When orthorhombic Au2 Ba1 P4 (space group Fddd) is calculated with r2SCAN+rVV10, the net moment is 0.00 μB per atom.